We ran hybrid DFT (HSE06) on Ba2TlNbO6 (R-3, no. 148) and found that its enthalpy of formation is -2.47 eV/atom.

We ran DFT (r2SCAN) on NiPtF6 (R-3) and found that its aggregate shear-wave velocity V_S is 2.243 km/s and its Debye temperature derived from elastic moduli is 324.3 K.

When ZrI2 (R-3) is calculated with DFT (LDA) (remark: doubtful: it includes the strain energy of another functional's geometry), the ΔE (vs. R3m phase) is 145.5 meV/atom.

We ran DFT-PBEsol on BaHfNb2O8 (P-3m1, no. 164) and found that its electron effective mass m* is 0.96 m_e.

When Cu2ZnTiS4 (Pmn2_1, no. 31) is calculated with BLYP, the m_h* (harmonic average over directions) is 0.954 m_e.

We ran DFT-PBEsol on LaCoIr (Imma, no. 74) and found that its lowest optical-branch frequency at the BZ center (negative for an imaginary mode) is 73.25 1/cm.

When Ba3Ge2Si2 (Immm, no. 71) (+2.25% equibiaxial strain in (001)) is calculated with PET-OMAD-S (machine-learned potential), the strain energy E_s is 6.108 meV/atom and the avg. in-plane stress (+ = tension) is 1.486 GPa.

We ran hybrid DFT (HSE06) on Be2Zn2TeS3 (Cm) and found that its lattice constant a is 12.64 Å, its cell parameter along the b axis is 3.771 Å, its cell length c is 6.515 Å, its crystal density is 4.049 g/cc, its mean nearest-neighbor separation is 2.249 Å and its lattice angle β of the conventional cell is 100.1 degrees.

When CuGa2Te4 (P-42m, no. 111) is calculated with PET-OMAD-S (machine-learned potential), the Debye temperature derived from elastic moduli is 172.6 K.

When Na2LuScTe4 (P2/m, no. 10) is calculated with PET-OMat-S (machine-learned potential), the bulk modulus is 31 GPa.

When Fe5RhPt2 (I4/mmm, no. 139) (+2% equibiaxial strain in (001)) is calculated with PBEsol+DMFT, the max. long-lived d moment (PM state) is 2.276 μB and the largest unscreened (instantaneous) d-shell local moment is 2.643 μB.

When KRuAlH6 (P312, no. 149) is calculated with MACE-MPA-0 (machine-learned potential), the bulk modulus is 46 GPa.

When Mg4CoCu3 (P4/mmm, no. 123) is calculated with r2SCAN+SOC, the N(E) within ~0.2 eV of E_F is 0.339 states/eV per atom, the largest atomic spin magnetic moment is 1.554 μB and the maximum absolute site-resolved orbital moment m_orb is 0.069 μB.

We ran DFT (r2SCAN) on MoRh (P4/mmm, no. 123) and found that its N(E) within ~0.2 eV of E_F is 0.489 states/eV per atom and its Fermi velocity averaged over the Fermi surface is 7.598 10⁵ m/s.

When lanthanum gallium oxide (Pm-3m, no. 221) is calculated with hybrid DFT (HSE06), the lattice constant a is 3.873 Å, the crystal density is 7.334 g/cc and the mean nearest-neighbor separation is 2.097 Å. As measured, LaGaO3 (perovskite, Pnma) has a density of 7.208 g/cm³ (from unit-cell volume).

We ran B3LYP on Fr2AsOF5 (I4mm) and found that its theoretical E_gap is 5.34 eV.

We ran PBE+U on MnFeO2F2 (Pmc2_1, no. 26) and found that its atomic volume is 11.3 A^3/atom.

When NiPdSn8 (C222, no. 21) is calculated with PET-OMat-S (machine-learned potential) (remark: without LO-TO splitting), the highest optical phonon frequency at Γ is 169 1/cm.

We ran DFT (r2SCAN) on Mn2IrNi3Ga2 (P-4m2, no. 115) and found that its enthalpy of formation is -0.44 eV/atom.

We ran DFT-PBEsol on Pt3PdNi4 (P4mm, no. 99) (remark: without LO-TO splitting) and found that its highest optical phonon frequency at Γ is 261 1/cm.

We ran PET-MAD-S 1.6 (machine-learned potential) on Rh6CoNiAl8 (I4/mmm, no. 139) (+1.5% equibiaxial strain in (001)) and found that its strain energy E_s is 5.862 meV/atom and its avg. in-plane stress (+ = tension) is 4.785 GPa.

We ran hybrid DFT (HSE06) on Cs2ZnSi (Cmcm, no. 63) (-3% equibiaxial strain in (001)) and found that its electron effective mass m* is 0.48 m_e.

We ran DFT (r2SCAN) on Y2Ni4AlGe3 (P-4m2, no. 115) (uniaxial [100] strain of +3%) and found that its N(E) within ~0.2 eV of E_F is 0.572 states/eV per atom, its strain energy E_s is 6.548 meV/atom and its stress along the uniaxial loading direction (positive for tension) is 4.306 GPa.

We ran DFT-PBEsol on CoPd2 (Cmcm) and found that its lowest optical-branch frequency at the BZ center (negative for an imaginary mode) is 132.8 1/cm.

When Xe (Fmmm) is calculated with HSE06+BSE, the binding energy of the lowest zero-momentum exciton is 1.670 eV, the first bright exciton energy E_X is 5.670 eV and the n_BSE(589 nm) is 1.539. Measurements on Xe (solid, Fm-3m) find an exciton binding energy of 1 eV (single crystal, n=1 Frenkel exciton) and a refractive index of 1.49 (at 488 nm, 60 K).

We ran DFT-PBEsol on Ta2Co2Al (P4/mbm, no. 127) and found that its enthalpy of formation is -0.30 eV/atom.

We ran DFT-PBEsol on Mn4Ni5 (I4/mmm) (remark: not the ground state) and found that its total magnetic moment per atom is 1.59 μB/atom.

When HgZn3Se4 (I-42m) is calculated with DFT-PBEsol, the enthalpy of formation is -0.54 eV/atom.

We ran hybrid DFT (HSE06) on Sc5Bi4S (I4/mmm) and found that its enthalpy of formation is -1.03 eV/atom.

When Mg2GaVO6 (R3, no. 146) (same cell size and shape as Mg2InVO6) is calculated with WC, the theoretical direct band gap is 2.108 eV.

When Sr3In4O9 (R32) is calculated with DFT (r2SCAN), the electron effective mass m* is 0.31 m_e.

We ran mBEEF on SnGe3S4 (Pmmm) and found that its N(E) within ~0.2 eV of E_F is 0.027 states/eV per atom.